Calculated properties

| compound | space group | case | functional | E_vac − EF [eV] |
|---|---|---|---|---|
| orthorhombic Hf₃P | Cmcm | (130) slab | r²SCAN | 3.95 |